Calculated properties

Formula; Case; Functional; Remark; Segregation energy at the most stable site, relative to an interstitial site in bulk Ag (negative = favorable segregation) [eV]
C at the Σ5 (210)[001] symmetric tilt grain boundary in fcc Ag; one solute atom per 0.75 nm²; RPBE; the same calculation in r2SCAN missed its lab check; -0.20